## ordered Si$_{0.5}$Ge$_{0.375}$Sn$_{0.125}$ (space group Cm, monoclinic), -3% biaxial strain parallel to (001), zero out-of-plane strain
PET-OMAD-S (machine-learned potential) results
remark: without LO-TO splitting
ω$_{max}$(Γ): 510 cm-1